First-principles data

ZrIr$_{4}$Zn$_{2}$Ga (space group P4/mmm) | r²SCAN | nearest-neighbour Ir–Ga distance 2.61 Å | nearest-neighbour Ir–Zn distance 2.61 Å | nearest-neighbour Zr–Ir distance 2.73 Å
Cs$_{2}$TlMoBr$_{6}$ (space group Fm-3m) | r2SCAN+U+rVV10 | nearest-neighbour Mo–Br distance 2.61 Å | nearest-neighbour Tl–Br distance 3.08 Å | nearest-neighbour Cs–Br distance 4.03 Å
Mg$_{3}$In$_{4}$ (space group I4/mmm) | r²SCAN | nearest-neighbour Mg–In distance 3.00 Å
Cu$_{2}$FeSbO$_{6}$ (space group P1) | r2SCAN+U | nearest-neighbour Cu–O distance 1.93 Å | nearest-neighbour Fe–O distance 1.95 Å | nearest-neighbour Sb–O distance 1.95 Å
Sr$_{4}$Pd$_{2}$Au (space group Cm) | r²SCAN | d$_{NN}$(Pd–Pd) 2.90 Å | nearest-neighbour Pd–Au distance 2.92 Å | nearest-neighbour Sr–Pd distance 3.08 Å | nearest-neighbour Sr–Au distance 3.19 Å
Sr$_{4}$AuZn$_{3}$ (space group Pmm2) | r²SCAN | d$_{NN}$(Zn–Zn) 2.61 Å | nearest-neighbour Au–Zn distance 2.67 Å | nearest-neighbour Sr–Zn distance 3.28 Å | nearest-neighbour Sr–Au distance 3.30 Å
Y$_{2}$RhAl$_{8}$ (space group P4/mmm) | r²SCAN | nearest-neighbour Rh–Al distance 2.52 Å | d$_{NN}$(Al–Al) 2.69 Å | nearest-neighbour Y–Al distance 3.00 Å
AlRuF$_{6}$ (space group R-3) | r²SCAN | nearest-neighbour Al–F distance 1.81 Å | nearest-neighbour Ru–F distance 2.00 Å
HfTi2Ru (space group P4/mmm) | r²SCAN | nearest-neighbour Ti–Ru distance 2.65 Å | nearest-neighbour Hf–Ti distance 2.98 Å
Zr$_{5}$Pt (space group Cmmm) | r²SCAN | nearest-neighbour Zr–Pt distance 2.86 Å | d$_{NN}$(Zr–Zr) 3.02 Å
BaRh3Ge2 (space group Imma) | r²SCAN | nearest-neighbour Rh–Ge distance 2.48 Å | nearest-neighbour Ba–Rh distance 3.32 Å
K$_{5}$AgO$_{2}$Cl$_{2}$ (space group Cmmm) | r2SCAN+rVV10 | nearest-neighbour Ag–O distance 2.01 Å | nearest-neighbour K–O distance 2.49 Å | nearest-neighbour K–Cl distance 3.29 Å
SrMgAl4 (space group P6/mmm) | r²SCAN | d$_{NN}$(Al–Al) 2.67 Å | nearest-neighbour Mg–Al distance 3.03 Å | nearest-neighbour Sr–Al distance 3.46 Å
BaMgS$_{2}$ (space group Pnma) | r2SCAN+rVV10 | nearest-neighbour Mg–S distance 2.41 Å | nearest-neighbour Ba–S distance 3.19 Å
PdPtAgB (space group R3m) | r²SCAN | nearest-neighbour Pt–B distance 2.09 Å | nearest-neighbour Pd–B distance 2.19 Å | nearest-neighbour Pd–Ag distance 2.85 Å
Sc$_{2}$AuGa$_{3}$ (space group P3m1) | r²SCAN | nearest-neighbour Au–Ga distance 2.56 Å | d$_{NN}$(Ga–Ga) 2.59 Å | nearest-neighbour Sc–Au distance 2.81 Å | nearest-neighbour Sc–Ga distance 2.85 Å